{"compound": "bond-breaking step CH3OH* → CH3O* + H* on fluorine-precovered rhodium (111), 11.9 F nm⁻²", "system": "1.01 nm² cell", "method": "harmonic transition-state theory on RPBE//rev-vdW-DF2", "log10 of the forward rate constant in s⁻¹ (200 °C)": -7.5, "log10 of the forward rate constant in s⁻¹ (300 °C)": -3.8, "log10 of the forward rate constant in s⁻¹ (400 °C)": -1.2, "log10 of the backward rate constant in s⁻¹ (300 °C, per site at unit coverages)": 9.9, "log10 of the reaction probability per collision from the gas (300 °C, if the layer doesn't block it)": -17.6}